According to PET-MAD-S 1.6 (machine-learned potential), V2ZrTiN4 [Cmmm] (remark: not the ground state) has an E_f of -1.51 eV per atom. According to SevenNet-l3i5+D3(BJ) (machine-learned potential), LiSrBi [P6_3/mmc, #194] has a compression modulus of 36 GPa. At the PET-OMAD-S (machine-learned potential) level, GaAlP2 [R-3m] (+3% biaxial strain in the (0001) plane) shows a volume of 21.5 Å³ per atom. According to r2SCAN, CaMg3 [Fm-3m, #225] has a volume of 25.9 Å³ per atom.